DFT-HSE06 run on 4H-silicon carbide [P6₃mc], Si antisite on the C site complexed with Ti on the Si site, 4H polytype, charge +3, spin 1/2, on the quasi-cubic site of C and the quasi-cubic site of Si, about Cs symmetry, nucleus: Si with 4 C at 1.88 to 1.91 Å, 5.08 Å from the atom with the most spin, mean of 2 alike (remark: the ground state is unsure; the isotropic part lacks core polarization) finished: Fermi-contact hyperfine coupling a for silicon-29 = -13.0 MHz, b(²⁹Si) (A∥ = a + 2b) = -2.37 MHz